## clean (110) facet of W, reaction HfCp2Cl2 → Hf(C5H5)2Cl* + Cl* (HfCp2Cl2 = dichlorobis(cyclopentadienyl)hafnium) at a full inhibitor layer of acetylacetone (enol) (bound by Hacac → C5H7O2* + ½ H2; 2.7 per nm²), 1.48 nm² cell
r2SCAN+rVV10 results
remark: other bonds change too; the inhibitors move aside, over an unknown barrier
reacting Hf-Cl distance at the transition state: 3.44 Å
reacting Cl-W distance at the transition state: 4.02 Å

## clean (0001) facet of Ru, reaction HfCl4 → HfCl3* + Cl* at a full inhibitor layer of acetylacetone (enol) (bound by Hacac → C5H7O2* + ½ H2; 2.5 per nm²), 1.57 nm² cell
r2SCAN+rVV10 results
remark: the inhibitors move aside, over an unknown barrier
reacting Hf-Cl distance at the transition state: 3.41 Å
reacting Hf-Ru distance at the transition state: 4.32 Å
reacting Cl-Ru distance at the transition state: 2.50 Å

## clean TiN(100), reaction HfCl4 → HfCl3* + Cl* at a full inhibitor layer of pyridine (bound by pyridine → C5H4N* + ½ H2; 4.5 per nm²), less one molecule per cell,, 1.78 nm² cell
r2SCAN+rVV10 results
remark: an unconfirmed saddle; other bonds change too
reacting Hf-Cl distance at the transition state: 3.52 Å
reacting Hf-N distance at the transition state: 3.19 Å
reacting Cl-Ti distance at the transition state: 2.38 Å

## clean (110) facet of Mo, reaction HfCl4 → HfCl3* + Cl* at a full inhibitor layer of acetylacetone (enol) (bound by Hacac → C5H7O2* + ½ H2; 3.3 per nm²), less one molecule per cell,, 1.54 nm² cell
r2SCAN+rVV10 results
reacting Hf-Cl distance at the transition state: 3.24 Å
reacting Cl-Mo distance at the transition state: 2.53 Å

## bare NiSi(010) slab cut from the Pnma cell with b as its shortest edge, reaction HfCl4 → HfCl3* + Cl* at a full inhibitor layer of aniline (bound by aniline → C6H6N* + H*; 2.7 per nm²), less one molecule per cell,, 1.13 nm² cell
r2SCAN+rVV10 results
remark: other bonds change too; the slab has a lower form
reacting Hf-Cl distance at the transition state: 3.11 Å
reacting Hf-Si distance at the transition state: 2.71 Å
reacting Cl-Si distance at the transition state: 2.17 Å

## bare Cu(111), reaction HfCpCl3 → Hf(C5H5)Cl2* + Cl* (HfCpCl3 = trichloro(cyclopentadienyl)hafnium) at a full inhibitor layer of aniline (bound by aniline → C6H6N* + ½ H2; 5.4 per nm²), less one molecule per cell,, 1.48 nm² cell
r2SCAN+rVV10 results
reacting Hf-Cl distance at the transition state: 3.54 Å
reacting Cl-Cu distance at the transition state: 3.48 Å